formula	case	method	remark	result
bare α-Al2O3 (0001) substrate	Cl atom (in Cl5W; bonded to W, and to Al of the surface; Cl-W 2.53 Å, Cl-surface Al 2.29 Å) of reacted WCl6 (split into Cl5OW (with O from the slab, on Al) and Cl (on Al)), surface coverage 0.73 nm⁻²	HSE06 ΔSCF on r²SCAN+rVV10 geometries	not checked against measurements; other products may be lower	Cl 2p3/2 core-level shift (CLS) from the line of Cl bound to W in gas-phase WCl6 -0.89 eV
α-cristobalite SiO2(101) with 4.9 single silanols per nm²	Cl atom (in ClCrO2; bonded to Cr) of the adsorbed product of the step O-H* + CrO2Cl2 → O-CrO2Cl* + HCl, coverage 0.61 per nm²	HSE06 ΔSCF on r²SCAN+rVV10 geometries	not checked against measurements; the product may have lower forms; less sure, as electrons probably drifted into a level that the hole pulls down	Cl 2p3/2 core-level shift (CLS) from the line of Cl bound to Cr in gas-phase CrO2Cl2 -0.56 eV
clean (100) surface of TiN	Cl atom (in Cl4W; bonded to W, and to Ti of the surface; one of 4 alike) of the adsorbed product of the step WCl5 → WCl4* + Cl*, surface coverage 0.86 nm⁻²	r²SCAN ΔSCF on r²SCAN+rVV10 geometries	not checked against measurements; may be in another magnetic state; the product may have lower forms	Cl 2p3/2 BE shift (after adding the work function of the surface without adsorbates, reference: Cl attached to H in HCl vapor) -5.55 eV; Cl 2p3/2 BE shift, initial-state part (adsorbate-free surface WF added, reference: Cl bonded to H in gas-phase HCl) -1.60 eV; Cl 2p3/2 BE shift due to final-state effects, referenced to Cl bound to H in HCl vapor (WF of the adsorbate-free surface added to the BE) -3.95 eV
bare m-HfO2(-111) surface	Cl atom (bonded to 2 Hf of the surface) of reacted SOCl2 (split into ClOS (on Hf and O) and Cl (on Hf)), surface coverage 0.76 nm⁻²	r²SCAN ΔSCF on r²SCAN+rVV10 geometries	not checked against measurements; other products may be lower	Cl 2p3/2 core-level shift (CLS) from the line of Cl bound to S in gas-phase SOCl2 -2.84 eV; initial-state contribution to the chlorine 2p3/2 chemical shift from chlorine bonded to sulfur in SOCl2 vapour -1.43 eV; core-hole screening part of the Cl 2p3/2 CLS relative to Cl bonded to S in an isolated SOCl2 molecule -1.41 eV
β-Ga2O3 (010) surface without adsorbates	Cl atom (bonded to Hf, and to Ga of the surface) of intact adsorbed HfCl4, surface coverage 0.73 nm⁻²	r²SCAN ΔSCF on r²SCAN+rVV10 geometries	not checked against measurements; the surface is metastable, as it has a lower form; at best metastable, as a reacted form is lower; a bond of the surface opens	Cl 2p3/2 core-level shift (CLS) from the line of Cl bound to Hf in gas-phase HfCl4 -0.84 eV; initial-state contribution to the chlorine 2p3/2 chemical shift from chlorine bonded to hafnium in HfCl4 vapour 0.40 eV; core-hole screening part of the Cl 2p3/2 CLS relative to Cl bonded to Hf in an isolated HfCl4 molecule -1.24 eV
AlN(0001) surface with three F atoms per four surface Al atoms	Cl atom (bonded to Si, and to Al of the surface; Cl-Si 2.09 Å, Cl-surface Al 2.38 Å) of intact adsorbed SiCl4, surface coverage 1.00 nm⁻²	r²SCAN ΔSCF on r²SCAN+rVV10 geometries	not checked against measurements; the slab has an unscreened polarization field; at best metastable, as a reacted form is lower; a bond of the surface opens	Cl 2p3/2 core-level shift (CLS) from the line of Cl bound to Si in gas-phase SiCl4 0.34 eV; initial-state contribution to the chlorine 2p3/2 chemical shift from chlorine bonded to silicon in SiCl4 vapour 1.93 eV; core-hole screening part of the Cl 2p3/2 CLS relative to Cl bonded to Si in an isolated SiCl4 molecule -1.59 eV
pristine Rh(111)	Cl atom (bonded to W, and to 2 Rh of the surface; one of 2 alike) of intact adsorbed WCl5, surface coverage 1.01 nm⁻²	r²SCAN ΔSCF on r²SCAN+rVV10 geometries	not checked against measurements; includes a rearrangement of the slab; may be in another magnetic state; at best metastable, as a reacted form is lower	Cl 2p3/2 BE shift (after adding the work function of the surface without adsorbates, reference: Cl attached to H in HCl vapor) -3.76 eV; Cl 2p3/2 BE shift, initial-state part (adsorbate-free surface WF added, reference: Cl bonded to H in gas-phase HCl) 1.10 eV; Cl 2p3/2 BE shift due to final-state effects, referenced to Cl bound to H in HCl vapor (WF of the adsorbate-free surface added to the BE) -4.86 eV
β-Si3N4 (0001) surface without adsorbates	Cl atom (in Cl2HSi; bonded to Si, and to Si of the surface) of reacted SiHCl3 (split into Cl2HSi (on N and Si) and Cl (on Si)), surface coverage 0.67 nm⁻²	PBEsol ΔSCF on r²SCAN+rVV10 geometries	not checked against measurements; the surface is metastable, as it has a lower form; other products may be lower	Cl 2p3/2 core-level shift (CLS) from the line of Cl bound to Si in gas-phase SiHCl3 -0.17 eV
fluorinated wurtzite ZnO(10-10), with 11.9 F per nm²	Cl atom (in Cl3Ti; bonded to Ti, and to 2 Zn of the surface) of reacted TiCl4 (split into Cl3Ti (on F, O and Zn) and Cl (on Zn)), coverage 0.75 per nm²	HSE06 ΔSCF on r²SCAN+rVV10 geometries	not checked against measurements; the surface is metastable, as it has a lower form; other products may be lower	Cl 2p3/2 core-level shift (CLS) from the line of Cl bound to Ti in gas-phase TiCl4 0.11 eV
O(2×2)/Ru(0001) surface with hcp-site O at 1/4 ML coverage	Cl atom (bonded to Ta, and to Ru of the surface; one of 2 alike) of intact adsorbed TaCl5, surface coverage 0.99 nm⁻²	RPBE ΔSCF on r²SCAN+rVV10 geometries	not checked against measurements	ΔEB(Cl 2p3/2) + Φ(adsorbate-free surface), relative to the average over 5 Cl bonded to Ta in gaseous TaCl5 -2.01 eV
unpassivated germanium (100) in the p(2×2) tilted-dimer structure	Cl atom (in Cl3Zr; bonded to Zr; one of 2 alike) of the adsorbed product of the step ZrCl4 → ZrCl3* + Cl*, surface coverage 0.78 nm⁻²	r²SCAN ΔSCF on r²SCAN+rVV10 geometries	not checked against measurements; the product may have lower forms	Cl 2p3/2 core-level shift (CLS) from the line of Cl bound to Zr in gas-phase ZrCl4 -2.90 eV; initial-state contribution to the chlorine 2p3/2 chemical shift from chlorine bonded to zirconium in ZrCl4 vapour -1.09 eV; core-hole screening part of the Cl 2p3/2 CLS relative to Cl bonded to Zr in an isolated ZrCl4 molecule -1.81 eV
bare GaAs(110)	Cl atom (bonded to Ti, and to Ga of the surface; one of 2 alike) of intact adsorbed TiCl4, coverage 0.74 per nm²	PBEsol ΔSCF on r²SCAN+rVV10 geometries	not checked against measurements	Cl 2p3/2 core-level shift (CLS) from the line of Cl bound to Ti in gas-phase TiCl4 -2.32 eV